Formula	Symmetry	Case	Method	Computed bandgap [eV]	lab value
SnCrNa$_{2}$I$_{6}$	R3	-	LDA	0.00	-
MgPt$_{2}$CaSr	Imm2	in the SrCaPt$_{2}$Ga lattice	r²SCAN	0.00	-
Hg$_{3}$MgO$_{4}$	Cmmm	-	TASK	0.00	-
Zn$_{2}$FeMnY$_{4}$C$_{2}$	I4/mmm	-	PBEsol+SOC	0.00	-
Bi$_{4}$Zr$_{4}$Cd$_{3}$Zn	I4mm	-	HSE06	0.00	-
Ga$_{6}$P$_{2}$As$_{3}$Sb	P$\bar{4}$m2	+1% biaxial strain parallel to (001)	LAK	1.20	-
Hg$_{4}$STe$_{3}$	C2/m	in the Sn$_{4}$STe$_{3}$ lattice	PBEsol	0.00	-
cubic diamond (C)	-	+2.4% uniaxial deformation along [111], cell otherwise fixed	HSE06	5.29	unstrained C (diamond II, Fd-3m): band gap = 5.47 eV
AuFrS	Cmcm	-	HISS+SOC	2.82	-
chalcopyrite GaAgSe$_{2}$	-	under 3 GPa	r²SCAN	0.98	GaAgSe2 (chalcopyrite, I-42d) at ambient pressure: band gap = 1.85 eV
Al$_{2}$GaB$_{2}$P$_{5}$	R3m	in the GaAl$_{2}$B$_{2}$As$_{5}$ lattice	CAM-B3LYP	4.28	-
MgLu$_{2}$	P6$_{3}$/mmc	-	HSE06	0.00	-
NbZrGe$_{2}$Sb$_{2}$	P4mm	-1% biaxial strain parallel to (001)	HSE06	0.00	-
InAl3P2Bi2	Amm2	-	HSE06	0.41	-
AlZnAu$_{2}$Mg	P3m1	-	LAK	0.00	-
In$_{2}$CuPSe$_{2}$	I$\bar{4}$m2	under 2 GPa	HSE06	0.94	-